Computed values

clean (100)-oriented TiN surface, C atom (in CH3; bonded to 3 H, and to Ti of the surface; one of 2 alike) of the adsorbed product of the step InMe2* → InMe* + Me* (earlier: InMe3 dissociates at its bond to Me), surface concentration Γ = 0.86 nm⁻²
functional: RPBE ΔSCF on r²SCAN+rVV10 geometries
remark: its lab check passed, but had no case like this; the program warned about the relaxation's electronic state; the product may have lower forms
BE(C 1s) relative to the Fermi edge with single-line experimental calibration: 283.10 eV

Ni occupying Si sites at the coincidence-lattice interface of tetragonal MoSi2(110) against Ti-terminated TiN(111), areal solute density 1/0.71 nm⁻², commensurate 4:9 surface cells, θ = 0.1°, ε(TiN) = 0.9%, 0.6%
functional: GGA-PBEsol
remark: not checked against measurements; an idealized interface, with no sites tried inside the TiN
minimum segregation energy over all sites, relative to a substitutional site in bulk MoSi2 (negative if bound): -0.71 eV

amorphous gallium zinc oxide with an atomic Ga:Zn ratio of 1:1, O atom (bonded to 2 Ga and 1 Zn; to 3 Ga without the defect; 2.01 Å from the defect) at an O vacancy (charge +2; the missing O was bonded to 1 Ga and 3 Zn; nearest metals Ga at 2.1 Å, Zn at 2.7 Å, Zn at 2.8 Å, Zn at 2.9 Å and Ga at 3.2 Å)
functional: r²SCAN
remark: such values missed their lab check; a learned potential made the glass; includes a lasting rearrangement of the glass
¹⁷O quadrupole coupling C_Q (eQV_zz/h): 5.84 MHz
quadrupole asymmetry parameter η: 0.26

unmodified palladium (111), ordered monolayer of the amine C18H39N (R-NH2 → RNH2*, R = octadecyl), surface density 5.09 molecules per nm², 1 in each cell
functional: rev-vdW-DF2
remark: this kind of calculation missed its lab check; r2SCAN+rVV10's magnetism here may be an artefact
ML thickness (top atom of uncoated substrate to top atom of film, leaving out H): 21.8 angstrom

non-crystalline In–Ga–Zn oxide with [In]:[Ga]:[Zn] = 5:1:6, O atom (bonded to 1 In, 1 Ga and 2 Zn; to 1 In and 3 Zn without the defect; 3.45 Å from the defect) at an O vacancy holding two H (charge 0; as two H on metals; the missing O was bonded to 4 Zn; nearest metals Zn at 1.9 Å, Zn at 1.9 Å, Zn at 1.9 Å, Zn at 2.2 Å and Ga at 3.5 Å)
functional: r²SCAN
remark: such values missed their lab check; a learned potential made the glass
¹⁷O quadrupole coupling C_Q (eQV_zz/h): 2.46 MHz
quadrupole asymmetry parameter η: 0.63

Cl loss from SiClCH3* to give SiCH3* and Cl* on the Si-terminated (210) facet of HfSi (axis convention b < c < a)
functional: RPBE//rev-vdW-DF2
remark: not checked against measurements
reaction energy with each species adsorbed separately: 0.09 eV

amorphous In-Ga oxide (In:Ga = 1:1), In atom (with a share of the trapped electrons; neighbours O at 2.14, 2.22, 2.23, 2.25 and 2.42 Å; nearest metal Ga at 2.64 Å; 2.36 Å from the defect) at an O vacancy holding one H (charge -1; as H on metal; the missing O was bonded to 3 In and 1 Ga; nearest metals Ga at 1.5 Å, In at 2.4 Å, In at 2.4 Å, In at 2.5 Å and Ga at 3.6 Å)
functional: HSE06 on r²SCAN geometries
remark: such values missed their lab check, which had only other elements; a learned potential made the glass; it may ionize in a larger cell; metals trap two of the electrons, and in HSE06 such forms are almost never as stable as charge +1; the sign means little, as η is near 1
¹¹⁵In C_Q: -380 MHz
quadrupole asymmetry parameter η: 0.93

ZnO in the flat-layer P6_3/mmc-type hexagonal structure (planarity imposed), 16.7% of cation sites occupied by Mn, zero pressure, one Zn40Mn8O48 SQS
functional: r²SCAN+rVV10
volume per cation: 22.83 Å3
axial ratio c/a: 1.291
M_tot per cell (spin only, FM start): 39.5 μ_B